First-principles data

Within HSE12, the (110) surface of Pd4In3Al in P4/mmm (4.4 Å film) is found to have a work function of 4.5 eV. The Sn_Se defect in zinc-blende mercury(II) selenide (Sn doping level: 25%) was studied in OFR2 (remark: doubtful), where its net spin moment of the cell equals 0.464 μB and its largest spin moment on one atom equals 0.097 μB. Within LDA, α-cristobalite beryllium difluoride (001) (film 9.9 angstroms in thickness) (remark: doubtful: it includes the strain energy of another functional's geometry) is found to have a surface energy of 0.9 J/m². B₂CoIrSr (100) in I-4m2 (film 5.6 angstroms in thickness) was studied in PET-OMat-S (machine-learned potential), where its surface energy equals 1.8 J/m².